When MoO2Cl2 adsorbed on a full inhibitor layer of butyltrihydroxysilane (bound by Si(nBu)(OH)3 + H* → SiC4H11O2* + H2O; 2.8 per nm²) on a-SiO2 slab with 4.1 surface OH per nm² (lateral cell area: 1.45 nm²) is calculated with transition-state theory on rev-vdW-DF2//r²SCAN+rVV10 (remark: not checked against measurements; one patch of a glass that a learned potential made; the slab has a lower form; with estimated vibrations), the molecular desorption activation energy from the local Arrhenius slope at 400 °C is 0.78 eV, the log10 of the rate coefficient for molecular desorption in s⁻¹ at 250 °C is 10.5, the log10 of the rate coefficient for molecular desorption in s⁻¹ at 400 °C is 12.2 and the log10 of the rate coefficient for molecular desorption in s⁻¹ at 550 °C is 13.2.